Computed values

We ran r²SCAN+rVV10 on Si₃S₄ (space group P6₂22, No. 180) and found that its volume is 37 Å³ per atom.
We ran r²SCAN on TiNb₂Al (space group P4₂/mmc, No. 131) and found that its density is 6.30 g/cm³, its energy above competing phases is 51 meV/atom, its cohesive energy is 5.52 eV/atom and its states at Fermi level is 1.11 per eV per atom.
When YMo₅ (space group P2₁/c, No. 14) is calculated with r²SCAN, the largest atomic moment is 0.20 μB, the magnetisation is 0.01 T, the size of the spin polarisation at Fermi level is 2 % and the lead of parallel spins over the best other order is 9 meV per magnetic atom.
We ran r²SCAN on InTa₃N₆ (space group C2/m, No. 12) and found that its density is 9.09 g/cm³, its energy above competing phases is 61 meV/atom and its cohesive energy is 6.48 eV/atom.
We ran r²SCAN on Ru₃GaGe₂ (space group P4/mmm, No. 123) and found that its density is 10.59 g/cm³, its energy above competing phases is 8 meV/atom, its cohesive energy is 5.20 eV/atom and its states at Fermi level is 0.26 per eV per atom.
We ran r²SCAN+U on Ni2Sc2O5 (space group P-1) and found that its largest atomic moment is 1.68 μB, its magnetisation is 0.00 T and its lead of parallel spins over the best other order is -64 meV per magnetic atom.
When MoFeSi (space group Pnma, No. 62) is calculated with r²SCAN, the shear modulus is 100 GPa and the Young's modulus is 258 GPa.
We ran r²SCAN on AlTa₃N₆ (space group R3̄, No. 148) and found that its density is 9.87 g/cm³, its energy above competing phases is 53 meV/atom and its cohesive energy is 6.91 eV/atom.
When a (111)-oriented surface of Mo₃Mn (space group P4/mmm, No. 123) is calculated with r²SCAN, the work function is 4.3 eV.
We ran r²SCAN+rVV10 on LaBi₃O₆ (space group P2₁, No. 4) and found that its net moment is 0.0 μB per atom.
When Zn₄FeScO₇ (space group P6₃/mmc, No. 194) is calculated with r²SCAN+U, the largest atomic moment is 3.77 μB, the magnetisation is 0.00 T and the lead of parallel spins over the best other order is -228 meV per magnetic atom.
We ran r²SCAN+rVV10 on PdCu₂Sb₂ (space group Pmn2₁, No. 31) and found that its net moment is 0.0 μB per atom.